DFT results

C2H4BrN3 (P21/c) was studied in HSE, where its theoretical energy band gap equals 5.29 eV. AuSnSe (Pnma) was studied in HSE, where its theoretical energy band gap equals 0.00 eV. Ba2Pt4CuIn3 (P-4m2) was studied in r²SCAN, where its theoretical energy band gap equals 0.00 eV. Within r²SCAN, Ti9InAl2 (P4/mmm) is found to have a theoretical energy band gap of 0.00 eV. FeZrI6 (P-31m) was studied in HSE, where its theoretical energy band gap equals 2.56 eV. Within r²SCAN, Ba2BiNpO6 (C2/m) is found to have a theoretical energy band gap of 1.16 eV. Within HSE, K3IrF7 (Cm) is found to have a theoretical energy band gap of 2.27 eV. RbKMnO4 (Pnma) was studied in HSE, where its theoretical energy band gap equals 1.86 eV.